DFT results

With rev-vdW-DF2, we obtain for CaSbS2I in C2/m a ΔH_f of -1.11 eV/atom.
With r2SCAN+rVV10, we obtain for Mg9Se8I2 in P-3m1 a ΔH_f of -1.41 eV/atom.